When an added N atom (bonded to 1 O at 1.47 Å and 3 In at 2.17 to 2.19 Å; 7.0 Å into the amorphous In3GaZn2O8 from the interface) at an O vacancy with added N (charge +1; 7.0 Å into the amorphous In3GaZn2O8 from the interface) in a stack of non-crystalline Al₂O₃ layer over a non-crystalline In₃GaZn₂O₈ underlayer is calculated with r2SCAN ΔSCF on HSE06 geometries (remark: atoms' shifts narrowly missed their lab check; one small model of the interface; includes a wider rearrangement of the stack), the N 1s BE vs. amorphous In₃GaZn₂O₈ VBM (calibrated to one measured line) is 396.45 eV. We ran r2SCAN ΔSCF on r2SCAN+rVV10 geometries on a surface N atom (bonded to 2 Si, and to Si of the adsorbate; 0.3 Å below the adsorbate-free surface's top heavy atom) beside reacted Si2Cl6 (split into Cl4Si2 (on N and Si) and 2 × Cl (on Si)) on clean β-Si₃N₄(0001) surface (0.67 nm⁻² coverage) (remark: its lab check passed, but had no case like this; the surface is metastable, as it has a lower form; other products may be lower) and found that its binding energy Eb of the nitrogen 1s level with respect to the vacuum level of the surface without adsorbates (calibrated to one measured line) is 403.07 eV, its ΔBE(N 1s) vs. the substrate peak is 0.43 eV, its initial-state N 1s chemical shift referenced to the substrate signal is 0.56 eV and its final-state contribution to the N 1s core-level shift relative to the substrate peak is -0.13 eV. We ran PBEsol ΔSCF on r2SCAN+rVV10 geometries on an N atom (bonded to 2 C and Hf, and to Si of the surface) of intact adsorbed Hf(NEtMe)4 on α-cristobalite SiO₂(101) slab with a surface F density of 4.9 atoms/nm² (0.61 nm⁻² coverage) (remark: its lab check passed, but had no case like this) and found that its binding energy Eb of the nitrogen 1s level with respect to the vacuum level of the surface without adsorbates (calibrated to one measured line) is 405.10 eV. We ran r2SCAN ΔSCF on r2SCAN+rVV10 geometries on an N atom (in C2H8NSi; bonded to 2 C and Si) of reacted SiH3(NMe2) (split into C2H8FNSi (with F from the slab, with no bond to the surface) and H (on Si)) on Si(100)-(2×1) with two F atoms per dimer, one at each end (0.85 nm⁻² coverage) (remark: its lab check passed, but had no case like this; other products may be lower) and found that its binding energy Eb of the nitrogen 1s level with respect to the vacuum level of the surface without adsorbates (calibrated to one measured line) is 404.36 eV.